Task: estimate the r2SCAN result for amorphous W68Ta21Si11 (remark: a learned potential made the glass; this method failed its lab check).
Answer: total thermal conductivity (300 K) 5.13 W/(m K), κel(300 K) 4.58 W/(m K) and κph at room temperature 0.55 W/(m K)

Task: estimate the r2SCAN result for Zr69W19B7P5 metallic glass (remark: a learned potential made the glass; this method failed its lab check).
Answer: total thermal conductivity (300 K) 4.98 W/(m K), κel(300 K) 4.47 W/(m K) and κph at room temperature 0.51 W/(m K)

Q: What does r2SCAN give for W51Zr13B36 metallic glass (remark: a learned potential made the glass; this method failed its lab check)?
A: The total thermal conductivity (300 K) is 4.28 W/(m K), the κel(300 K) is 3.78 W/(m K) and the κph at room temperature is 0.50 W/(m K).

Q: What does r2SCAN give for Cu64La23Mg13 metallic glass (remark: a learned potential made the glass; this method failed its lab check)?
A: The total thermal conductivity (300 K) is 6.05 W/(m K), the κel(300 K) is 5.68 W/(m K) and the κph at room temperature is 0.37 W/(m K).

Task: estimate the r2SCAN result for W70B30 metallic glass (at.%) (remark: a learned potential made the glass; this method failed its lab check).
Answer: total thermal conductivity (300 K) 5.17 W/(m K), κel(300 K) 4.60 W/(m K) and κph at room temperature 0.57 W/(m K)

Task: estimate the r2SCAN result for amorphous Ti47Zr27Ni26 (remark: a learned potential made the glass; this method failed its lab check).
Answer: total thermal conductivity (300 K) 4.83 W/(m K), κel(300 K) 4.16 W/(m K) and κph at room temperature 0.67 W/(m K)

Task: estimate the r2SCAN result for Ti50Cu29B21 metallic glass (remark: a learned potential made the glass; this method failed its lab check).
Answer: total thermal conductivity (300 K) 4.46 W/(m K), κel(300 K) 3.76 W/(m K) and κph at room temperature 0.70 W/(m K)

Task: estimate the r2SCAN result for Zr73W27 metallic glass (remark: a learned potential made the glass; this method failed its lab check).
Answer: total thermal conductivity (300 K) 5.76 W/(m K), κel(300 K) 5.21 W/(m K) and κph at room temperature 0.55 W/(m K)

Task: estimate the r2SCAN result for amorphous Ta60Hf35N5 (remark: a learned potential made the glass; some cells are partly ordered; this method failed its lab check).
Answer: total thermal conductivity (300 K) 4.99 W/(m K), κel(300 K) 4.51 W/(m K) and κph at room temperature 0.47 W/(m K)

Task: estimate the r2SCAN result for W51Y20Pd17Al12 metallic glass (remark: a learned potential made the glass; the alloy has partly unmixed; this method failed its lab check).
Answer: total thermal conductivity (300 K) 4.14 W/(m K), κel(300 K) 3.71 W/(m K) and κph at room temperature 0.43 W/(m K)

Task: estimate the r2SCAN result for amorphous Ti64Ni36 (remark: a learned potential made the glass; this method failed its lab check).
Answer: total thermal conductivity (300 K) 4.45 W/(m K), κel(300 K) 3.61 W/(m K) and κph at room temperature 0.84 W/(m K)

Q: What does r2SCAN give for Ni57Ta43 metallic glass (remark: a learned potential made the glass; this method failed its lab check)?
A: The total thermal conductivity (300 K) is 5.02 W/(m K), the κel(300 K) is 4.46 W/(m K) and the κph at room temperature is 0.55 W/(m K).

Task: estimate the r2SCAN result for a-Ni55Zr26W9N10 (remark: a learned potential made the glass; this method failed its lab check).
Answer: total thermal conductivity (300 K) 4.36 W/(m K), κel(300 K) 3.72 W/(m K) and κph at room temperature 0.64 W/(m K)

Task: estimate the r2SCAN result for W50Ni25P25 metallic glass (at.%) (remark: a learned potential made the glass; this method failed its lab check).
Answer: total thermal conductivity (300 K) 4.51 W/(m K), κel(300 K) 4.02 W/(m K) and κph at room temperature 0.48 W/(m K)

Q: What does r2SCAN give for Zr62Nb22Si6P10 metallic glass (remark: a learned potential made the glass; this method failed its lab check)?
A: The total thermal conductivity (300 K) is 5.02 W/(m K), the κel(300 K) is 4.45 W/(m K) and the κph at room temperature is 0.57 W/(m K).

Q: What does r2SCAN give for a-W50Ir10B40 (at.%) (remark: a learned potential made the glass; this method failed its lab check)?
A: The total thermal conductivity (300 K) is 4.58 W/(m K), the κel(300 K) is 4.05 W/(m K) and the κph at room temperature is 0.53 W/(m K).